Simulation summary

Task: estimate the r²SCAN+rVV10 result for KRb2As2Cl9 (P321, trigonal).
Answer: electrons per atom (filled shells, As 4p) 2.3, electrons per atom (filled shells, Cl 3p) 5.5 and band centre from the valence band top (filled shells, Cl 3p) -2.64 eV